[r2SCAN+rVV10] CaSb2Te4 in R-3m: ρ = 5.72 g cm⁻³, ΔE vs. competing phases = 39 meV atom⁻¹, cohesive energy of the solid = 3.15 eV atom⁻¹